First-principles data

compound & space group & method & remark & mixing energy relative to SrAgBr$_6$ and SrAgI$_6$ in the P$\bar{1}$ structure [meV/atom] \\
\hline
AgSrI$_5$Br & P1, #1 & r²SCAN & doubtful: it includes the strain energy of another functional's geometry & 14.62 \\